{"formula": "Cu₃Ag₅", "sg": "P4/mmm", "xc": "PBEsol", "lowest optical phonon at the zone centre (negative if imaginary) [cm⁻¹]": 52.26, "resistivity from phonons at 300 K (in the basal plane) [μΩ cm]": 2.560, "resistivity from phonons at 300 K (along c) [μΩ cm]": 2.450, "electron-phonon coupling constant λ": 0.157, "electrons' mean free path at 300 K [nm]": 34.58}
{"formula": "Sc₄PSe₃", "sg": "Pm-3m", "case": "+1% (111) biaxial strain", "xc": "r2SCAN", "lattice constant a [Å]": 5.439, "density [g/cm³]": 4.622, "mean distance to the nearest neighbour [Å]": 2.719, "shortest distance from Se to its first shell of neighbours [Å]": 2.719, "longest distance from Se to its first shell of neighbours [Å]": 2.719, "strain normal to the (111) plane [%]": -0.881}
{"formula": "Al₃Ga₂InAs₆", "sg": "Pmm2", "xc": "r2SCAN", "formation energy [eV/atom]": -0.52}
{"formula": "BiZnRbF₆", "sg": "P312", "xc": "PBEsol", "lowest optical phonon at the zone centre (negative if imaginary) [cm⁻¹]": -43.52, "mean electronic relative permittivity": 2.312, "long-wavelength refractive index (mean over directions)": 1.521, "birefringence (extraordinary less ordinary index)": -0.119}